compound & space group & system & functional & elastic modulus E in the small-strain limit [GPa] \\
\hline
HfSi2 & Cmcm & C49 structure with c < a < b, stretched along [001], all other stresses fully relaxed & DFT (r2SCAN) & 254 \\